formula  case  method  remark  distance from the attacked Hf to the leaving O [Å]  distance from the attacked Hf to the molecule's N [Å]  distance from the molecule's N to the transferred H [Å]  distance from the leaving O to the transferred H [Å]
HfAl2O5 (amorphous)  reaction Hf-O + NH3 → Hf-NH2 + H-O of one molecule with one Hf-O bond, at one 1.95 Å bond picked for a low transition state, with the attacked Hf bonded to 6 O, and the leaving O to 1 Al and 1 Hf at an angle of 161° to the bond, with the molecule beside it, before it reacts  r2SCAN+rVV10  a learned potential made the glass; other bonds change too  2.09  2.63  1.07  1.54